compound	functional	remark	result
trigonal Sb2Te (0001)/chalcopyrite AgAlTe2 (101) junction	r2SCAN+rVV10	this method failed a lab check: work of separation	work of separation 0.27 J/m²
ε-ZnO2H2 (001) on top of tetragonal SrWO4 (101)	r2SCAN+rVV10 with HSE06 band edges	-	valence offset (film less substrate) 0.06 eV; conduction offset (film less substrate) -0.97 eV